Task: estimate the r2SCAN result for Al migration by the vacancy mechanism in Ti3SiC2 (P63/mmc) (on Si's site, paired with a vacancy of Si).
Answer: Bader charge of Al (in the lowest state) -0.26 e, magnetic moment of Al (in the lowest state) 0.0 μB, relaxation volume (in the lowest state) 3.4 Å³, shortest Al-Ti distance (in the lowest state) 2.74 Å and shortest Al-Si distance (in the lowest state) 2.94 Å

Q: What does r2SCAN+rVV10 give for wurtzite AlN with Mg on 8.33% of the cation sites and Zr on 8.33% of the cation sites ((0001) film at -1% biaxial strain, one quasi-random Al40Mg4Zr4N48 cell)?
A: The mean Born effective charge of N (perpendicular to c) is -2.61 e and the mean Born effective charge of N (along c) is -2.78 e.

Q: What does TASK on r2SCAN geometries give for R3m InGaZnO₄ with 2.78% of the O atoms replaced by F (1.4×10²¹ cm⁻³) (crystal with Ga and Zn in separate layers, periodic array of neutral dopants, site beside 1 Ga and 3 Zn, at the undoped r2SCAN lattice, site symmetry m, no spin-orbit coupling) (remark: not checked against measurements; another form is close in energy, and other methods may prefer it)?
A: The shift of the valence band edge on doping (aligned at the host's cores) is -0.116 eV, the spectral weight kept by the valence band edge is 86 %, the share of the valence band edge on F is 0.3 %, the shift of the conduction band edge on doping (aligned at the host's cores) is -0.118 eV, the spectral weight kept by the conduction band edge is 99 % and the share of the conduction band edge on F is 0.4 %.

Q: What does r2SCAN give for fcc copper (310) with a clean, smooth surface (primitive 2D unit cell of the surface) (remark: not checked against measurements)?
A: The fraction of electrons reflected into another band is 0.00.

Q: What does r2SCAN+rVV10 give for the reaction O-HfCl3* + H2O + H2O → O-HfCl2(OH)* + HCl + H2O (co-reactant's ligand exchange; following O-H* + HfCl4 → O-HfCl3* + HCl; the grafted Hf is bonded to one O and one OH of the surface) on low-cristobalite SiO₂(101) with 4.9 single silanol groups per square nanometre (cell cross-section 1.63 nm² parallel to the surface) (remark: this method missed its lab check on barriers; a lower path may exist; the saddle may be that of another motion)?
A: The activation barrier (from the adsorbed state) is 1.37 eV, the transition-state energy (relative to the separated reactants) is -0.56 eV, the reverse barrier (from the adsorbed products) is 0.08 eV and the overall barrier (largest rise from any state to a later one, desorption included) is 2.16 eV.

Task: estimate the RPBE//rev-vdW-DF2 result for the dissociation step *cyclo[C(CH₂CH₃)(SiH₃)CHCHCHCH] → *EtC5H4 + *SiH₃ on Ni₂Si(100) (δ phase, Ni-terminated, axes b < a < c) (remark: it probably has a faster way to split).
Answer: activation barrier from the adsorbed reactant 1.25 eV and energy of the transition state relative to the gas-phase reactant -0.19 eV

Task: estimate the PBEsol result for the band of the Mo-Cl stretch of Cl bonded to Mo (one mode per cell) at the reacting site after the step N-H* + MoO2Cl2 → N-MoO2Cl* + HCl on AlN(101̄0) fully covered with Al–NH₂ and N–H groups (one adsorbate per top-layer Al or N) (cell covering 0.9 square nanometres) (remark: not checked against measurements; the product may have lower forms; less sure, as it couples to atoms that were held).
Answer: infrared intensity (per cell, field normal to the surface) 6.4 km/mol

Task: estimate the B3LYP-D4/C-PCM result for the aqueous cleavage of the Si-N bond of SiH(NH2)2-NHSiH3 (a cluster model of hydrogen-rich nitride or polysilazane) by F⁻ (associative attack at 1 molar etchant, with 3 more water molecules included explicitly) (remark: this method missed its lab check; ωB97M-V's Si-N barriers are far below those from measured etch rates).
Answer: Gibbs energy rise at 25 °C (between the two points that set ωB97M-V's barrier) 80.6 kJ/mol

Task: estimate the rev-vdW-DF2 result for the surface reaction CH₂C(O)CHC(CH₂)O* + O* ⟶ CH₂C(O)CHC(CH)O* + OH* on the Ru(101̄1) slab.
Answer: C-H distance in the transition state (breaking bond) 1.57 Å, H-O distance in the transition state (forming bond) 1.12 Å, magnitude of the transition state's imaginary frequency (rigid slab) 938 cm-1, net Bader charge on the adsorbate in the transition state -1.82 e and zero-point correction to the forward barrier -0.16 eV

Task: estimate the ωB97M-V//ωB97X-D3(BJ) result for the gas-phase ion-pair formation e⁻ + SiCl3(OSiH3) → SiCl2(OSiH3)⁺ + Cl⁻ + e⁻ (remark: not checked against measurements).
Answer: thermochemical threshold energy at 0 K 8.48 eV

Q: What does PBE0-D3(BJ) give for the gas-phase reaction MnCp(vtms)(CO)2 → MnCp(CO)2 + SiMe3(vinyl) (vtms: vinyltrimethylsilane) (remark: this method missed its lab check; a ground state's spin is unsure)?
A: The bond dissociation enthalpy at 298 K is 118.0 kJ/mol and the reaction entropy at 298 K and 1 bar is 219 J/(mol K).

Task: estimate the r2SCAN on HSE06 geometries result for Cu on the Zn site in zincite (zinc oxide) (charge 0, spin 1/2, about Cs symmetry, nucleus: O with 3 Zn at 1.96 to 1.97 Å and 1 Cu at 2.01 Å, 2.01 Å from the atom with the most spin) (remark: its structure isn't quite that of the measured centre).
Answer: quadrupole coupling eQVzz/h of ¹⁷O 0.75 MHz and net spin on the atom (in its Voronoi cell) 0.032 electrons

Task: estimate the LAK on r2SCAN geometries result for an O atom (bonded to 1 In, 1 Ga and 2 Zn; 3.34 Å from the defect) at an O vacancy (charge +2; the missing O was bonded to 2 In and 1 Zn; nearest metals In at 2.2 Å, In at 2.5 Å, Zn at 2.7 Å, Ga at 3.4 Å and Ga at 3.5 Å) in In-Ga-Zn oxide (amorphous, 1:3:2 metal atomic ratio) (remark: such values missed their lab check; a learned potential made the glass; includes a lasting rearrangement of the glass; the sign means little, as η is near 1).
Answer: quadrupole coupling C_Q of ¹⁷O -1.73 MHz

Task: estimate the r2SCAN result for an interstitial N2 molecule in amorphous In-Zn oxide (In:Zn = 1:2) (Fermi level at the conduction band minimum, against N2 gas) (remark: a learned potential made the glass; not checked against measurements; without dispersion).
Answer: standard deviation over sites beside voids of the formation energy (charge 0) 0.46 eV

Q: What does rev-vdW-DF2 give for solid Sn(StBu)4 (molecular crystal, space group P-421c, 2 formula units per primitive cell)?
A: The mean Sn-S bond length is 2.443 Å, the shortest intermolecular H-H contact is 2.34 Å, the shortest intermolecular S-H contact is 3.11 Å and the shortest intermolecular C-H contact is 3.05 Å.

Task: estimate the ωB97X-D3(BJ) result for the product complex of the gas-phase ligand exchange Ir(acac)(CO)2 + AlCl3 → IrCl(CO)2 + Al(acac)Cl2 (singlet; acac: acetylacetonate).
Answer: Al-O distance (bond that the reaction forms) 1.82 Å and Al-O Mayer bond order (bond that the reaction forms) 1.52

Q: What does r2SCAN+rVV10 give for an m-ZrO₂ (001) slab in vacuum (P21/c, 6 cation layers) (with 2 adsorbed HCl per face in a 27 Å² surface unit cell) (remark: not checked against measurements; sensitive to the arrangement of H; the k-mesh can miss a band edge)?
A: The electron affinity (from the bulk band edge, mean of both faces) is 4.85 eV.

Task: estimate the rev-vdW-DF2//r2SCAN+rVV10 result for acetic acid adsorbed on hydroxylated bixbyite In2O3(111), with 3.4 bridging OH per nm² (intact molecule, surface coverage 0.56 nm^-2) (remark: not checked against measurements; at best metastable, as a reacted form is lower in r2SCAN+rVV10).
Answer: adsorption energy (negative if bound) -0.70 eV

Q: What does scalar-relativistic ωB97M-V give for an isolated He⁰–Sc⁰ atom pair (head-on impact, CM-frame energies, lowest electronic state obtained) (remark: not checked against measurements)?
A: The distance of closest approach (at 1 eV) is 1.745 Å, the distance of closest approach (at 3 eV) is 1.415 Å, the distance of closest approach (at 10 eV) is 1.116 Å, the distance of closest approach (at 30 eV) is 0.836 Å, the distance of closest approach (at 100 eV) is 0.552 Å and the distance of closest approach (at 300 eV) is 0.3667 Å.

Task: estimate the PBE0-D3(BJ)//ωB97X-D3(BJ) result for gaseous RuCl3(OH)⁺ (doublet, cation of: trichloro(hydroxo)ruthenium).
Answer: electronic energy of the quartet relative to the doublet 0.28 eV

Task: estimate the r2SCAN+rVV10 result for one NH3 molecule in Si₃₆O₇₅H₆ model of amorphous SiO₂ with a 1:6 OH-to-Si ratio (guest at the saddle point in one glass model's migration bottleneck, inside a ring with 9 Si and 9 O members, centred 1.73 Å from the nearest atom before gas insertion, tightest contact H to O 1.88 Å) (remark: the glass is a bond-switching model).
Answer: harmonic wavenumber of the guest with the glass held still (highest mode) 3500 cm-1, harmonic wavenumber of the guest with the glass held still (2nd highest mode) 3460 cm-1, harmonic wavenumber of the guest with the glass held still (3rd highest mode) 3360 cm-1, harmonic wavenumber of the guest with the glass held still (4th highest mode) 1650 cm-1, harmonic wavenumber of the guest with the glass held still (5th highest mode) 1620 cm-1 and harmonic wavenumber of the guest with the glass held still (6th highest mode) 1360 cm-1

Q: What does LDA on r2SCAN+rVV10 geometries give for a shorted capacitor of wurtzite Al0.67Sc0.33N (0001) between Zr-ended ZrN(111) electrodes (8 cation planes thick, ordered alloy with zigzag chains of the rarer cation, rock-salt ZrN strained to fit the film, abrupt single-domain model) (remark: the same calculation in r2SCAN+rVV10 missed its lab check; a band edge may be pinned at the Fermi level; includes any change in the interface's bonding)?
A: The change in the electron barrier on polarization switching (pointing away from the electrode minus toward it) is 0.40 eV.

Q: What does r2SCAN-D4/SMD//B3LYP-D4 give for HF attack on a Si(OH)₃-OSiH₃ cluster representing SiO₂ with Si–O bond rupture in aqueous medium (associative attack at 1 molar etchant, with 2 more water molecules included explicitly) (remark: this method missed its lab check; the change with temperature is unreliable)?
A: The log10 of the Eyring rate per bond in s⁻¹ (80 °C, 1 mol/L of etchant) is 3.5.

Task: estimate the HSE06 on r2SCAN geometries result for an O atom (bonded to 1 In and 3 Zn; 3.73 Å from the defect) at interstitial H (charge -1; as a hydroxyl; nearest metals Zn at 2.2 Å, In at 2.4 Å, Zn at 2.5 Å, In at 2.6 Å and Zn at 2.6 Å) in amorphous In-Zn oxide (In:Zn = 1:3) (remark: such values missed their lab check; a learned potential made the glass; it may ionize in a larger cell; metals trap two of the electrons, and in HSE06 such forms are almost never as stable as charge +1; includes a lasting rearrangement of the glass).
Answer: quadrupole coupling C_Q of ¹⁷O 1.20 MHz

Q: What does PBE0-D3(BJ)/SMD//B3LYP-D4 give for cleavage of the Si–C bond in Si(OSiH₃)(OH)₂-CH₃, a molecular model of low-k organosilicate glass, by the OH⁻ ion in water (associative attack at 1 molar etchant, with 3 more water molecules included explicitly) (remark: this method missed its lab check; B3LYP-D4 and ωB97M-V disagree, so the saddle may be misplaced)?
A: The Gibbs energy barrier at 25 °C (largest rise from the reactants or any minimum reached first) is 135.3 kJ/mol and the log10 of the Eyring rate per bond in s⁻¹ (25 °C, 1 mol/L of etchant) is -10.9.

Q: What does rev-vdW-DF2//r2SCAN+rVV10 give for the reaction [C5H4N]* + HfI4 → I* + [C5H4N]HfI3* at a full inhibitor layer of pyridine (bound by pyridine → C5H4N* + ½ H2; 4.7 per nm²), less one molecule per cell, on pristine W(110) (cell footprint 1.48 nm²) (remark: not checked against measurements)?
A: The reaction energy (from the separated reactants to the adsorbed products) is -1.25 eV.

Q: What does vdW-DF2 give for WF₆ adsorbed on the clean Pd(111) surface (intact molecule, surface coverage 0.95 nm^-2) (remark: the same calculation in r2SCAN+rVV10 missed its lab check)?
A: The adsorption energy (negative if bound) is -0.43 eV.

Task: estimate the r2SCAN result for an O atom (bonded to 1 In, 1 Ga and 2 Zn; 3.48 Å from the defect) at interstitial H (charge -1; as a hydroxyl; nearest metals Zn at 2.5 Å, Zn at 2.5 Å, Zn at 2.5 Å, Zn at 2.6 Å and Zn at 3.1 Å) in amorphous In-Ga-Zn oxide (In:Ga:Zn = 1:1:4) (remark: not checked against measurements; a learned potential made the glass; metals trap two of the electrons, and in HSE06 such forms are almost never as stable as charge +1; without the cell's charged background, about 0.2 eV higher per unit of positive charge; with the core hole its sign may differ).
Answer: initial-state O 1s binding-energy shift (relative to its element's mean in the defect-free film) 0.21 eV and initial-state O 1s binding-energy shift (relative to the same atom without the defect) -0.53 eV

Q: What does transition-state theory on r2SCAN+rVV10 give for the reaction AsH3(g) → AsH2* + H* (dissociative adsorption) at the two atoms of one dimer (bare Si and bare Si) on clean Si(001)-(2×1) surface with a nearby Ga atom in the nearest equivalent top site without a bond to the reaction site (cell cross-section 2.36 nm² parallel to the surface) (remark: this method missed its lab check on barriers)?
A: The log10 of the rate constant of crossing the barrier in s⁻¹ (from the adsorbed state, 800 °C) is 10.4 and the log10 of the rate constant of crossing the barrier in s⁻¹ (from the adsorbed state, 1000 °C) is 10.8.

Task: estimate the optB88-vdW//rev-vdW-DF2 result for adsorbed I2 on the Al-terminated γ-TiAl(110) surface (remark: the same calculation in rev-vdW-DF2 missed its lab check).
Answer: adsorption energy (negative if bound) -1.34 eV and formation energy (against HI(g) and H2(g)) -1.38 eV

Q: What does HSE06 (relaxed in HSE06) give for interstitial H in amorphous In-Ga-O with an In/Ga atomic ratio of 2/1 (structure 7, 180 atoms per cell, EF = EC, μ = ½E(H₂)) (remark: a learned potential made the glass; the activation energy is too high, to judge by measurements)?
A: The lowest formation energy plus long-range migration barrier (charge +1) is 0.04 eV.

Q: What does harmonic transition-state theory on optB88-vdW//rev-vdW-DF2 give for the surface reaction CHCHCCHC* + O* ⟶ CCHCCHC* + OH* on the Rh(111) slab (remark: the same calculation in rev-vdW-DF2 missed its lab check on barriers)?
A: The log10 of the forward rate constant in s⁻¹ (200 °C, per site at unit coverages) is -3.9, the log10 of the forward rate constant in s⁻¹ (300 °C, per site at unit coverages) is -0.9, the log10 of the forward rate constant in s⁻¹ (400 °C, per site at unit coverages) is 1.2 and the log10 of the backward rate constant in s⁻¹ (300 °C, per site at unit coverages) is 3.9.